Formula	Space group	Case	Functional	Result	experimental value
zirconium pentatelluride	Cmcm, No. 63	+1.5% uniaxial strain along [001], other dimensions held	r2SCAN+D3(BJ)	E_strained − E_unstrained 1.541 meV per atom; uniaxial tensile stress (negative in compression) 0.946 GPa	-
AuGe4	Ccce, No. 68	-	DFT (PBEsol)	cell volume per atom 18.6 Å³ per atom	-
MoRu	R-3m	on the lattice of MoAg	rSCAN	calculated band-gap energy 0.00 eV	unstrained Mo0.5Ru0.5 (alloy): band gap 0 eV (a metal, no gap)
Al3In3P2As3Sb	Pmm2	-	r2SCAN meta-GGA	length of lattice vector a 4.160 Å; unit-cell edge length b 12.52 Å; unit cell dimension c 5.890 Å; ρ 4.512 g/cc; nearest-neighbor distance averaged over all atoms 2.492 Å	-
WRhNi2	I4/mmm, No. 139	-1.5% biaxial strain in the (100) plane	MN15-L	avg. Fermi velocity v_F 3.537 10⁵ m/s	-
potassium hexafluorotantalate	R-3m, No. 166	-	DD-r2SCANH	calculated direct band gap 12.48 eV; median of the energy distribution of optical transitions 18.79 eV	-
TiV2AlC2	P6_3/mmc, No. 194	-	MACE-MPA-0 (machine-learned potential)	E_form -0.70 eV/atom	-
stannite Cu2HgSnS4	-	-3% uniaxial strain along [100]	GAM	E_strained − E_unstrained 2.630 meV per atom; uniaxial tensile stress (negative in compression) -1.163 GPa	-